1. ordered HgS₀.₅Se₀.₅(11-20) surface (space group P3m1), 4.2 Å film: PBEsol ionization energy 5.4 eV
2. ordered Mg₀.₅Cd₀.₅Se₀.₇₅Te₀.₂₅(11-20) surface (space group P3m1), 4.4 Å film: RPBE ionization energy 5.9 eV
3. GaP (gallium phosphide), film with its surfaces parallel to the (110) planes, about 8 Å thick, with Sb for the outermost P: LDA ionization energy 4.3 eV
4. Na₂Be₂O₃(001) surface (space group P2₁/c), 7.4 Å film: PBEsol ionization energy 4.7 eV
5. BN, sheet, under +1.6% of biaxial strain in its plane: PBE0@PBE ionization energy 7.1 eV
6. ordered Ga₀.₅Al₀.₅N(110) surface (space group P4/mmm), 6.2 Å film: PBE0@PBE ionization energy 5.4 eV
7. AlBN₂(11-20) surface (space group P3m1), 5.7 Å film: PBE ionization energy 5.1 eV
8. In₅NP₃As(010) surface (space group Imm2), 8.2 Å film: PBEsol ionization energy 4.9 eV
9. GaAlO₃(010) surface (space group Cc), 5.6 Å film: r2SCAN ionization energy 7.3 eV
10. ScAlN2 (space group P3m1), (11-20) surface, 10.0 Å film: PBE ionization energy 4.3 eV
11. 1T-hafnium diselenide (space group P-3m1), nanosheet, 2 layers: PBE ionization energy 5.5 eV
12. Ga₂AlAs₃(100) surface (space group Imm2), 8.0 Å film: PBE ionization energy 5.1 eV
13. α-cristobalite silica(001) surface (space group P4₁2₁2), 12.4 Å film: PBEsol ionization energy 8.1 eV; vs experimental value: SiO2 (amorphous): ionisation energy = 9.4 eV
14. cotunnite strontium fluoride(010) surface, 5.7 Å film: PBE ionization energy 7.4 eV; vs experimental value: SrF2 (Fm-3m): ionisation energy = 10.96 eV (printed as work function, counted from valence band top)
15. GaAlNAs(11-20) surface (space group P3m1), 5.3 Å film: PBEsol ionization energy 5.0 eV
16. Ga2NAs (space group R3m), (11-20) surface, 7.3 Å film: revPBE+D3(BJ) ionization energy 4.8 eV
17. ordered AlAs₀.₅Sb₀.₅(11-20) surface (space group P3m1), 12.5 Å film: HSE06 ionization energy 5.3 eV
18. wurtzite magnesium selenide(11-20) surface (space group P6₃mc), 8.4 Å film: PBEsol ionization energy 6.4 eV
19. In2AsSb (space group Pmn21), (100) surface, 9.1 Å film: PBE ionization energy 4.7 eV
20. Sn2Ge2S3Te (space group Pm), sheet, 1 layer: rev-vdW-DF2 (remark: doubtful) ionization energy 4.8 eV
21. NaPF₆ (sodium hexafluorophosphate) (space group Fm-3m), (001) facet, 7.8 Å film: PBE+D3(BJ) ionization energy 9.5 eV
22. SrCdSbF(100) surface (space group P4/nmm), 4.4 Å film: PBEsol ionization energy 3.6 eV
23. WSSe (space group Imm2), sheet, 1 layer: revTPSS ionization energy 5.4 eV
24. ordered In₀.₅Ga₀.₅N(11-20) surface (space group P3m1), 8.4 Å film: HSE06@PBE ionization energy 6.1 eV